First-principles data

PtCd (space group P4/mmm); r²SCAN; ΔH_f: -0.4 eV/atom